Simulation summary

When the (11-20) surface of FrRhF6 (space group R-3) (4.0 Å film) is calculated with HSE06 hybrid DFT, the net moment is 0.25 μB/atom. When Nb₅Co₅RuPt intermetallic (space group No. 44) is calculated with DFT (PBEsol) (remark: doubtful: the cell and its end members may not have kept one structure), the energy of mixing from Nb5Ru6Pt and Nb5Co6Pt in the Immm structure is 13.13 meV/atom. We ran HSE12 on the (010) ordered Cd₀.₂₅Hg₀.₂₅Zn₀.₅Te surface (space group No. 8) (thickness t = 6.6 Å) and found that its electron affinity is 3.27 eV. We ran HSE06 hybrid DFT on the niobium gold zinc carbide Nb₄AuZnC₂ (space group No. 187) and found that its density of states within about 0.4 eV of the Fermi level is 0.385 states/eV per atom. When a (101̄0) slab of yttrium copper aluminum silicide Y₃CuAl₃Si₂ (space group No. 189) (thickness t = 5.9 Å) is calculated with HSE06 hybrid DFT, the calculated band gap is 0.00 eV. We ran HSE12s on a (110) slab of Co₂PdAl₃ intermetallic (space group No. 123) (thickness t = 5.9 Å) and found that its calculated band gap is 0.00 eV. We ran r²SCAN+rVV10 on Mg₆Y₂Zr intermetallic (space group No. 191) and found that its density of states within about 0.2 eV of the Fermi level is 0.879 states/eV per atom. We ran MS-B86bl on a substitutional aluminum impurity at the germanium site in titanium germanide Ti₃Ge (space group No. 139) (1/9 substitution) (remark: doubtful: it includes the strain energy of another functional's geometry) and found that its substitution energy is 0.65 eV.